Calculated properties

With r²SCAN + Boltzmann transport, we obtain for CuBe (Pm-3m) (remark: this method missed its lab check) a phonon-limited resistivity at 295 K of 3.84 μΩ cm, a phonon-limited resistivity at 373 K of 5.17 μΩ cm and a phonon-limited resistivity at 673 K of 10.1 μΩ cm.
With RPBE + Boltzmann transport with electron-phonon scattering, we obtain for B11 TiAu (remark: the same calculation in r2SCAN missed its lab check) a phonon-limited resistivity at 295 K (along a) of 13.8 μΩ cm, a phonon-limited resistivity at 295 K (along c) of 33.8 μΩ cm, a phonon-limited resistivity at 295 K (from the conductivity's mean over directions) of 17.1 μΩ cm and an electron mean free path at 295 K, as ρλ over the phonon-limited resistivity of 8.44 nm.
Calculations on D023 zirconium trialuminide (I4/mmm) (Strukturbericht D0_23) with PBEsol + Boltzmann transport (remark: the same calculation in r2SCAN missed its lab check) yield a phonon-limited resistivity at 295 K (along a) of 8.09 μΩ cm, a phonon-limited resistivity at 295 K (along c) of 16.5 μΩ cm and a phonon-limited resistivity at 295 K (averaged over directions) of 9.75 μΩ cm.
Calculations on Pt7Cu (Fm-3m) with r²SCAN + Boltzmann transport (remark: this method missed its lab check) yield a phonon-limited resistivity at 295 K of 9.79 μΩ cm, a phonon-limited resistivity at 373 K of 12.4 μΩ cm and a phonon-limited resistivity at 673 K of 21.4 μΩ cm.
Calculations on CaNi2Si2 (I4/mmm) with PBEsol + Boltzmann transport (remark: the same calculation in r2SCAN missed its lab check) yield a phonon-limited resistivity at 295 K (along a) of 12.9 μΩ cm, a phonon-limited resistivity at 295 K (along c) of 11.4 μΩ cm and a phonon-limited resistivity at 295 K (averaged over directions) of 12.4 μΩ cm.
With r²SCAN + Boltzmann transport with electron-phonon scattering, we obtain for Hf2Pd (I4/mmm) (remark: this method missed its lab check) a phonon-limited resistivity at 295 K (along a) of 15.9 μΩ cm, a phonon-limited resistivity at 295 K (along c) of 19.0 μΩ cm, a phonon-limited resistivity at 295 K (from the conductivity's mean over directions) of 16.8 μΩ cm and an electron mean free path at 295 K, as ρλ over the phonon-limited resistivity of 7.19 nm.
With RPBE + Boltzmann transport with electron-phonon scattering, we obtain for B2 ScPd (remark: the same calculation in r2SCAN missed its lab check; the phonons aren't converged) a phonon-limited resistivity at 295 K of 10.4 μΩ cm and an electron mean free path at 295 K, as ρλ over the phonon-limited resistivity of 7.78 nm.
With r²SCAN + Boltzmann transport with electron-phonon scattering, we obtain for B2 MgAu (Pm-3m) (remark: this method missed its lab check) a phonon-limited resistivity at 295 K of 5.74 μΩ cm and an electron mean free path at 295 K, as ρλ over the phonon-limited resistivity of 15.3 nm.
With RPBE + Boltzmann transport, we obtain for D022 vanadium trialuminide (D0_22 structure) (remark: the same calculation in r2SCAN missed its lab check) a phonon-limited resistivity at 295 K (along a) of 42.6 μΩ cm, a phonon-limited resistivity at 295 K (along c) of 28.0 μΩ cm and a phonon-limited resistivity at 295 K (averaged over directions) of 36.3 μΩ cm.
Calculations on Ti2SnC MAX phase (P63/mmc) with RPBE + Boltzmann transport (remark: the same calculation in r2SCAN missed its lab check) yield a phonon-limited resistivity at 295 K (along a) of 12.1 μΩ cm, a phonon-limited resistivity at 295 K (along c) of 31.0 μΩ cm and a phonon-limited resistivity at 295 K (averaged over directions) of 15.1 μΩ cm.
With r²SCAN + Boltzmann transport with electron-phonon scattering, we obtain for hexagonal close-packed metallic lead (remark: the phonons aren't converged) a phonon-limited resistivity at 295 K (along a) of 27.6 μΩ cm, a phonon-limited resistivity at 295 K (along c) of 24.9 μΩ cm, a phonon-limited resistivity at 295 K (from the conductivity's mean over directions) of 26.6 μΩ cm and an electron mean free path at 295 K, as ρλ over the phonon-limited resistivity of 3.22 nm.
With RPBE + Boltzmann transport with electron-phonon scattering, we obtain for γ-TiCu (P4/nmm) (remark: the same calculation in r2SCAN missed its lab check) a phonon-limited resistivity at 295 K (along a) of 17.2 μΩ cm, a phonon-limited resistivity at 295 K (along c) of 23.9 μΩ cm, a phonon-limited resistivity at 295 K (from the conductivity's mean over directions) of 19.0 μΩ cm and an electron mean free path at 295 K, as ρλ over the phonon-limited resistivity of 6.08 nm.
Calculations on Au2Be (I4/mmm) with PBEsol + Boltzmann transport (remark: the same calculation in r2SCAN missed its lab check) yield a phonon-limited resistivity at 295 K (along a) of 6.72 μΩ cm, a phonon-limited resistivity at 295 K (along c) of 6.87 μΩ cm and a phonon-limited resistivity at 295 K (averaged over directions) of 6.77 μΩ cm.
With PBEsol + Boltzmann transport with electron-phonon scattering, we obtain for InTaS2 (P-6m2) (remark: the same calculation in r2SCAN missed its lab check) a phonon-limited resistivity at 295 K (along a) of 36.7 μΩ cm, a phonon-limited resistivity at 295 K (along c) of 41.2 μΩ cm, a phonon-limited resistivity at 295 K (from the conductivity's mean over directions) of 38.1 μΩ cm and an electron mean free path at 295 K, as ρλ over the phonon-limited resistivity of 6.47 nm.
With r²SCAN + Boltzmann transport with electron-phonon scattering, we obtain for rock-salt LuBi (Fm-3m) (remark: this method missed its lab check; without dispersion, so weakly bound layers or chains may lie too far apart) a phonon-limited resistivity at 295 K of 26.1 μΩ cm and an electron mean free path at 295 K, as ρλ over the phonon-limited resistivity of 28.0 nm.
With r²SCAN + Boltzmann transport with electron-phonon scattering, we obtain for CrP2 (C2/m) (axes b < c < a) (remark: this method missed its lab check) a phonon-limited resistivity at 295 K (from the conductivity's mean over directions) of 46.4 μΩ cm and an electron mean free path at 295 K, as ρλ over the phonon-limited resistivity of 7.55 nm.
Calculations on Pd5AgP (P4/mmm) with r²SCAN + Boltzmann transport (remark: this method missed its lab check) yield a phonon-limited resistivity at 295 K (along a) of 8.87 μΩ cm, a phonon-limited resistivity at 295 K (along c) of 10.6 μΩ cm and a phonon-limited resistivity at 295 K (averaged over directions) of 9.39 μΩ cm.
With RPBE + Boltzmann transport, we obtain for C54-titanium disilicide (lattice parameters ordered a < b < c) (remark: the same calculation in r2SCAN missed its lab check) a phonon-limited resistivity at 295 K (along a) of 11.2 μΩ cm, a phonon-limited resistivity at 295 K (along b) of 12.5 μΩ cm, a phonon-limited resistivity at 295 K (along c) of 12.8 μΩ cm and a phonon-limited resistivity at 295 K (averaged over directions) of 12.2 μΩ cm.
With r²SCAN + Boltzmann transport with electron-phonon scattering, we obtain for ZrNi2Si2 (I4/mmm) (remark: this method missed its lab check) a phonon-limited resistivity at 295 K (along a) of 15.8 μΩ cm, a phonon-limited resistivity at 295 K (along c) of 8.57 μΩ cm, a phonon-limited resistivity at 295 K (from the conductivity's mean over directions) of 12.3 μΩ cm and an electron mean free path at 295 K, as ρλ over the phonon-limited resistivity of 7.73 nm.
With RPBE + Boltzmann transport, we obtain for YNi4B (P6/mmm) (remark: the same calculation in r2SCAN missed its lab check) a phonon-limited resistivity at 295 K (along a) of 29.5 μΩ cm, a phonon-limited resistivity at 295 K (along c) of 10.0 μΩ cm and a phonon-limited resistivity at 295 K (averaged over directions) of 17.9 μΩ cm.
With PBEsol + Boltzmann transport with electron-phonon scattering, we obtain for YPtP (P-6m2) (remark: the same calculation in r2SCAN missed its lab check) a phonon-limited resistivity at 295 K (along a) of 31.9 μΩ cm, a phonon-limited resistivity at 295 K (along c) of 25.7 μΩ cm, a phonon-limited resistivity at 295 K (from the conductivity's mean over directions) of 29.5 μΩ cm and an electron mean free path at 295 K, as ρλ over the phonon-limited resistivity of 5.70 nm.
With RPBE + Boltzmann transport with electron-phonon scattering, we obtain for CaF2-type cobalt disilicide (remark: the same calculation in r2SCAN missed its lab check) a phonon-limited resistivity at 295 K of 10.5 μΩ cm and an electron mean free path at 295 K, as ρλ over the phonon-limited resistivity of 9.03 nm.
Calculations on Ni2B (I4/mcm) with PBEsol + Boltzmann transport (remark: the same calculation in r2SCAN missed its lab check) yield a phonon-limited resistivity at 295 K (along a) of 9.43 μΩ cm, a phonon-limited resistivity at 295 K (along c) of 5.98 μΩ cm and a phonon-limited resistivity at 295 K (averaged over directions) of 7.91 μΩ cm.
Calculations on L12 CuAu3 with r²SCAN + SOC + Boltzmann transport (remark: the same calculation in r2SCAN missed its lab check) yield a phonon-limited resistivity at 295 K of 6.13 μΩ cm, a phonon-limited resistivity at 373 K of 7.76 μΩ cm and a phonon-limited resistivity at 673 K of 13.7 μΩ cm.